Computed values

When (cyclopentadienyl)tris(dimethylamido)hafnium adsorbed on a full inhibitor layer of acetic acid (bound by AcOH + OH* → C2H3O2* + H2O; 3.4 per nm²), less one molecule per cell, on amorphous SiO2 with 4.1 OH per nm² (1.45 nm² cell) is calculated with transition-state theory on optB88-vdW//r2SCAN+rVV10 (remark: not checked against measurements; one patch of a glass that a learned potential made; the slab has a lower form; with estimated vibrations), the Arrhenius desorption activation energy of the intact molecule at 250 °C is 1.10 eV, the lg(k_des/s⁻¹), molecular desorption, T = 150 °C is 6.0, the lg(k_des/s⁻¹), molecular desorption, T = 250 °C is 8.5 and the lg(k_des/s⁻¹), molecular desorption, T = 350 °C is 10.2.
When bis(tert-butylimido)bis(dimethylamido)molybdenum adsorbed on a full inhibitor layer of aniline (bound by aniline → C6H6N* + ½ H2; 2.6 per nm²), less one molecule per cell, on bare (110) face of molybdenum (1.54 nm² periodic slab model) is calculated with transition-state theory on rev-vdW-DF2//r2SCAN+rVV10 (remark: not checked against measurements; with estimated vibrations), the Arrhenius desorption activation energy of the intact molecule at 250 °C is 0.79 eV, the lg(k_des/s⁻¹), molecular desorption, T = 150 °C is 10.2 and the lg(k_des/s⁻¹), molecular desorption, T = 250 °C is 12.1.
We ran transition-state theory on r2SCAN+rVV10 on MoCl5 adsorbed on a full inhibitor layer of acetic acid (bound by AcOH + NH2* → C2H3O2* + NH3; 4.3 per nm²), less one molecule per cell, on a-Si₃N₄ surface bearing 4.3 NH₂ groups and 4.3 NH groups per nm² (1.16 nm² periodic slab model) (remark: not checked against measurements; one patch of a glass that a learned potential made; the slab has a lower form; with estimated vibrations) and found that its Arrhenius desorption activation energy of the intact molecule at 400 °C is 1.27 eV, its log10 of the pre-exponential factor for molecular desorption in s⁻¹ at 400 °C is 19.1, its lg(k_des/s⁻¹), molecular desorption, T = 250 °C is 6.8, its lg(k_des/s⁻¹), molecular desorption, T = 400 °C is 9.6 and its lg(k_des/s⁻¹), molecular desorption, T = 550 °C is 11.3.
We ran transition-state theory on r2SCAN+rVV10 on bis(ethylcyclopentadienyl)ruthenium adsorbed on a full inhibitor layer of butylamine (bound by BuNH2 → C4H10N* + ½ H2; 2.5 per nm²) on bare (0001) face of ruthenium (1.57 nm² periodic slab model) (remark: not checked against measurements; with estimated vibrations) and found that its Arrhenius desorption activation energy of the intact molecule at 250 °C is 0.79 eV, its log10 of the pre-exponential factor for molecular desorption in s⁻¹ at 250 °C is 18.2, its lg(k_des/s⁻¹), molecular desorption, T = 150 °C is 8.8, its lg(k_des/s⁻¹), molecular desorption, T = 250 °C is 10.6 and its lg(k_des/s⁻¹), molecular desorption, T = 350 °C is 11.8.
When tricarbonyl(trimethylenemethane)ruthenium adsorbed on a full inhibitor layer of butanal (bound by butanal + H* → C4H9O*; 3.0 per nm²), less one molecule per cell, on hydroxylated monoclinic ZrO₂(-111) with 4.5 bridging OH nm⁻² (1.33 nm² periodic slab model) is calculated with transition-state theory on HSE06-D3(BJ)//r2SCAN+rVV10 (remark: not checked against measurements; with estimated vibrations), the Arrhenius desorption activation energy of the intact molecule at 250 °C is 0.99 eV, the lg(k_des/s⁻¹), molecular desorption, T = 150 °C is 6.5, the lg(k_des/s⁻¹), molecular desorption, T = 250 °C is 8.7 and the lg(k_des/s⁻¹), molecular desorption, T = 350 °C is 10.3.
When methoxo(methyl)bis(methylcyclopentadienyl)hafnium adsorbed on a full inhibitor layer of acetic acid (bound by AcOH + OH* → C2H3O2* + H2O; 6.7 per nm²), less one molecule per cell, on amorphous HfO₂ with 6.7×10¹⁴ OH/cm² (1.19 nm² periodic slab model) is calculated with transition-state theory on ωB97M-V//r2SCAN+rVV10 (remark: not checked against measurements; one patch of a glass that a learned potential made; with estimated vibrations), the Arrhenius desorption activation energy of the intact molecule at 250 °C is 0.76 eV, the lg(k_des/s⁻¹), molecular desorption, T = 150 °C is 9.6, the lg(k_des/s⁻¹), molecular desorption, T = 250 °C is 11.4 and the lg(k_des/s⁻¹), molecular desorption, T = 350 °C is 12.6.
When (cyclopentadienyl)tris(dimethylamido)hafnium adsorbed on a full inhibitor layer of acetylacetone (enol) (bound by Hacac → C5H7O2* + ½ H2; 2.7 per nm²), less one molecule per cell, on bare (111) face of copper (1.48 nm² periodic slab model) is calculated with transition-state theory on r2SCAN+rVV10 (remark: not checked against measurements; with estimated vibrations), the Arrhenius desorption activation energy of the intact molecule at 250 °C is 1.02 eV, the log10 of the pre-exponential factor for molecular desorption in s⁻¹ at 250 °C is 19.1, the lg(k_des/s⁻¹), molecular desorption, T = 150 °C is 6.9, the lg(k_des/s⁻¹), molecular desorption, T = 250 °C is 9.2 and the lg(k_des/s⁻¹), molecular desorption, T = 350 °C is 10.8.
When MoOF4 adsorbed on a full inhibitor layer of aniline (bound by aniline + OH* → C6H6N* + H2O; 4.5 per nm²), less one molecule per cell, on amorphous Al2O3 with 7.2 OH per nm² (1.11 nm² cell) is calculated with transition-state theory on optB88-vdW//r2SCAN+rVV10 (remark: not checked against measurements; one patch of a glass that a learned potential made; the adsorbed precursor has a lower state, perhaps behind a barrier; the slab has a lower form; with estimated vibrations), the Arrhenius desorption activation energy of the intact molecule at 400 °C is 1.13 eV, the lg(k_des/s⁻¹), molecular desorption, T = 250 °C is 7.1, the lg(k_des/s⁻¹), molecular desorption, T = 400 °C is 9.6 and the lg(k_des/s⁻¹), molecular desorption, T = 550 °C is 11.1.
We ran transition-state theory on r2SCAN+rVV10 on (2,4-dimethylpentadienyl)(ethylcyclopentadienyl)ruthenium adsorbed on a full inhibitor layer of 3-hexyne (bound by hexyne → C6H9* + ½ H2; 2.8 per nm²) on bare TiN(100) (1.78 nm² cell) (remark: not checked against measurements; with estimated vibrations) and found that its Arrhenius desorption activation energy of the intact molecule at 250 °C is 0.74 eV, its log10 of the pre-exponential factor for molecular desorption in s⁻¹ at 250 °C is 18.9, its lg(k_des/s⁻¹), molecular desorption, T = 150 °C is 10.0, its lg(k_des/s⁻¹), molecular desorption, T = 250 °C is 11.8 and its lg(k_des/s⁻¹), molecular desorption, T = 350 °C is 12.9.
When MoCl5 adsorbed on a full inhibitor layer of 3-hexyne (bound by hexyne → C6H9* + ½ H2; 3.4 per nm²) on bare (110) face of tungsten (1.48 nm² periodic slab model) is calculated with transition-state theory on optB88-vdW//r2SCAN+rVV10 (remark: not checked against measurements; each molecule is taken to wait as the bound ion; the adsorbed precursor is ionized, so this holds only at about one per cell; with estimated vibrations), the Arrhenius desorption activation energy of the intact molecule at 400 °C is 1.32 eV, the lg(k_des/s⁻¹), molecular desorption, T = 250 °C is 4.1, the lg(k_des/s⁻¹), molecular desorption, T = 400 °C is 6.9 and the lg(k_des/s⁻¹), molecular desorption, T = 550 °C is 8.7.
When tetrakis(dimethylamido)hafnium adsorbed on a full inhibitor layer of aniline (bound by aniline + OH* → C6H6N* + H2O; 4.2 per nm²), less one molecule per cell, on Cu native-oxide surrogate, Cu₂O(100) with 5.6 bridging OH per square nanometer (1.43 nm² periodic slab model) is calculated with transition-state theory on optB88-vdW//r2SCAN+rVV10 (remark: not checked against measurements; with estimated vibrations), the Arrhenius desorption activation energy of the intact molecule at 250 °C is 1.06 eV, the lg(k_des/s⁻¹), molecular desorption, T = 150 °C is 6.5, the lg(k_des/s⁻¹), molecular desorption, T = 250 °C is 8.9 and the lg(k_des/s⁻¹), molecular desorption, T = 350 °C is 10.5.
When H2 adsorbed on (0001) face of AlN with NH₂ on three quarters of the surface aluminum atoms and NH₃ on the remainder, after MoOCl₄ converts one N-H* site to N-MoOCl₃* with loss of HCl (1.00 nm² periodic slab model) is calculated with transition-state theory on ωB97M-V//r2SCAN+rVV10 (remark: not checked against measurements; the polar slab has an unscreened field; the precursor's own reaction is doubtful; the reference surface relaxed to a lower form), the Arrhenius desorption activation energy of the intact molecule at 250 °C is 0.03 eV, the lg(k_des/s⁻¹), molecular desorption, T = 150 °C is 12.1, the lg(k_des/s⁻¹), molecular desorption, T = 250 °C is 12.2, the lg(k_des/s⁻¹), molecular desorption, T = 350 °C is 12.2 and the lg(k_des/s⁻¹), molecular desorption, T = 450 °C is 12.2.
When SiH4 adsorbed on amorphous Si₂N₂O (1.7 NH₂/nm², 3.4 OH/nm², 3.4 NH/nm²) (1.18 nm² periodic slab model) is calculated with transition-state theory on optB88-vdW//r2SCAN+rVV10 (remark: not checked against measurements; one patch of a glass that a learned potential made; the slab has a lower form), the Arrhenius desorption activation energy of the intact molecule at 250 °C is 0.23 eV, the lg(k_des/s⁻¹), molecular desorption, T = 150 °C is 11.6, the lg(k_des/s⁻¹), molecular desorption, T = 250 °C is 12.1, the lg(k_des/s⁻¹), molecular desorption, T = 350 °C is 12.4 and the lg(k_des/s⁻¹), molecular desorption, T = 450 °C is 12.7.